First-principles data

- cubic CsSbP2 (Fd-3m, cubic): GGA-PBE cell volume per atom 48 A^3/atom
- tetragonal Ba2CeMoO6 (P4/mmm, tetragonal): GGA-PBEsol (remark: doubtful) degree of spin polarisation around E_F 40.38 %, max. atomic spin moment m_s 0.937 μ_B